Relaxed structures from a DFT study of the aqueous cleavage of the Si-N bond of Si(NHSiH3)F2-NHSiH3 (a cluster model of silicon nitride) by acid hydrolysis with H3O⁺; 3 further explicit waters

They can include metastable forms and fragments. Learned potentials proposed many of the starting structures.

An intermediate (2 F, 17 H, 2 N, 4 O and 3 Si atoms, charge +1, singlet), relaxed in B3LYP-D4 in a continuum of water:
28
pbc="F F F"
F -2.689 -0.13 1.814
Si -1.314 -0.26 0.95
F -1.099 -1.883 1.332
N 0.158 0.222 1.671
Si 1.329 -0.81 2.429
N -1.498 -0.564 -0.758
Si -1.745 -2.174 -1.426
O 0.326 2.847 -0.839
O -1.692 1.664 0.499
O 0.751 0.48 -1.874
O 2.87 -0.718 -1.113
H 0.398 1.212 1.663
H 2.448 0.063 2.864
H 1.867 -1.833 1.495
H 0.791 -1.523 3.614
H -2.058 0.143 -1.241
H -0.505 -2.97 -1.286
H -2.045 -1.982 -2.865
H -2.873 -2.899 -0.795
H 3.518 -0.124 -0.699
H 0.082 3.54 -1.476
H 1.02 3.235 -0.281
H -0.978 2.183 0.033
H -2.006 2.213 1.237
H -0.058 0.011 -1.458
H 0.715 1.426 -1.522
H 2.676 -1.387 -0.435
H 1.609 0.018 -1.534

The reactants' complex (2 F, 17 H, 2 N, 4 O and 3 Si atoms, charge +1, singlet), relaxed in B3LYP-D4 in a continuum of water:
28
pbc="F F F"
F 2.647 -1.253 -0.697
Si 1.729 0.019 -0.431
F 2.512 1.275 -1.025
N 0.328 -0.14 -1.526
Si 0.515 -0.674 -3.273
N 1.294 0.153 1.165
Si 1.557 -0.878 2.556
O -0.929 2.258 -1.326
O -1.442 -1.792 -0.133
O -0.846 2.121 1.382
O -2.499 0.004 1.74
H -0.176 0.813 -1.515
H 1.589 0.16 -3.843
H 0.871 -2.103 -3.226
H -0.798 -0.428 -3.896
H -0.939 2.363 -0.34
H 0.25 -1.272 3.132
H 2.301 -2.071 2.096
H 2.338 -0.16 3.591
H -0.397 2.996 -1.661
H 0.66 0.952 1.354
H -2.138 -0.667 1.117
H -0.981 -2.537 0.287
H -2.133 -2.2 -0.68
H -1.033 2.847 1.996
H -1.5 1.402 1.592
H -0.364 -0.787 -1.053
H -2.415 -0.4 2.617
